r²SCAN run on WGe2SiO8 (C2/m) finished: volume = 9.4 A^3/atom
GGA-PBEsol run on InGa2Sb3 (Imm2), -1% biaxial strain in the (001) plane finished: volume = 30.2 A^3/atom
PET-OMat-S (machine-learned potential) run on GeSi2C3 (No. 186) finished: compression modulus = 195 GPa
HSE06@PBE run on GaAlN2 (No. 156), -0.5% biaxial strain in the (0001) plane finished: computed Eg = 3.75 eV